Simulation summary

crystal  space group  case  functional  density of states within about 0.4 eV of the Fermi energy [states/eV per atom]  electron spin polarization in an energy window around EF [%]  net spin magnetic moment per cell [μB]  largest single-site spin moment (m_max) [μB]
tetragonal AgGa2Se4  P-42m  Mn atom occupying an Ag lattice site, 1 out of 4  LDA  0.394  15.20  3.937  3.844